DFT results

Na2SnGeCl6 in R3
functional: r²SCAN
remark: without LO-TO splitting
highest-frequency Γ mode without LO–TO splitting: 295 cm-1

Ta2W2Mo intermetallic in I4mm
functional: MACE-MPA-0 (machine-learned potential)
remark: without LO-TO splitting
highest-frequency Γ mode without LO–TO splitting: 229 cm-1